| crystal | space group | theory | hole mass (harmonic mean over directions) [m_e] |
|---|---|---|---|
| SrPdH6 | R-3m | r2SCAN | 0.442 |